Calculated properties

compound  functional  remark  result
gas-phase reaction GaH3(NH2Me) → GaH3 + MeNH2  ωB97M-V//PBE0-D3(BJ)  this method missed its lab check  bond dissociation enthalpy at 298 K 95.1 kJ/mol; Gibbs energy of reaction at 298 K and 1 bar 54 kJ/mol; Gibbs energy of reaction at 500 K and 1 bar 26 kJ/mol; Gibbs energy of reaction at 700 K and 1 bar -1 kJ/mol
gas-phase reaction ZrCl4(OMe2) → ZrCl4 + Me2O  r2SCAN-D4//PBE0-D3(BJ)  not checked against measurements  bond dissociation enthalpy at 298 K 65.7 kJ/mol
the gas-phase reaction Pt(CO)3(PF3) → Pt(CO)3 + PF3  CCSD(T)//PBE0-D3(BJ)  not checked against measurements  bond dissociation enthalpy at 298 K 74.7 kJ/mol
gas-phase reaction SbEtCl2 → SbCl2 + Et  PBE0-D3(BJ)  -  bond dissociation enthalpy at 298 K 229.0 kJ/mol; reaction entropy at 298 K and 1 bar 188 J/(mol K)
gas-phase reaction VI3 → VI2 + I  ωB97M-V//PBE0-D3(BJ)  unsure, as CCSD(T) disagrees  bond dissociation enthalpy at 298 K 170.5 kJ/mol; Gibbs energy of reaction at 298 K and 1 bar 136 kJ/mol; Gibbs energy of reaction at 500 K and 1 bar 111 kJ/mol; Gibbs energy of reaction at 700 K and 1 bar 87 kJ/mol
gas-phase reaction Fe(CO)4(SMe2) → Fe(CO)4 + Me2S  ωB97M(2)//PBE0-D3(BJ)  this method missed its lab check; far from the other functionals; a ground state's spin is unsure  bond dissociation enthalpy at 298 K 220.3 kJ/mol
gas-phase reaction MoO2(NEtMe)2 → MoO2(NEtMe) + NEtMe  CCSD(T)//PBE0-D3(BJ)  not checked against measurements  bond dissociation enthalpy at 298 K 327.2 kJ/mol
the gas-phase reaction V(OtBu)4 → V(OtBu)3 + OtBu  r2SCAN-D4//PBE0-D3(BJ)  not checked against measurements  bond dissociation enthalpy at 298 K 373.6 kJ/mol
the gas-phase reaction SnMe3I → SnMe3 + I  CCSD(T)//PBE0-D3(BJ)  -  bond dissociation enthalpy at 298 K 297.1 kJ/mol
gas-phase reaction Ni(PF3)4 → Ni(PF3)3 + PF3  CCSD(T)//PBE0-D3(BJ)  -  bond dissociation enthalpy at 298 K 159.0 kJ/mol
gas-phase reaction TeMe(NEt2) → TeMe + NEt2  ωB97M-V//PBE0-D3(BJ)  not checked against measurements; spin-orbit coupling is treated only roughly  bond dissociation enthalpy at 298 K 159.6 kJ/mol; Gibbs energy of reaction at 298 K and 1 bar 108 kJ/mol; Gibbs energy of reaction at 500 K and 1 bar 72 kJ/mol; Gibbs energy of reaction at 700 K and 1 bar 36 kJ/mol
gas-phase reaction NbF5(NMe3) → NbF5 + NMe3  PBE0-D3(BJ)  not checked against measurements  bond dissociation enthalpy at 298 K 114.4 kJ/mol; reaction entropy at 298 K and 1 bar 160 J/(mol K)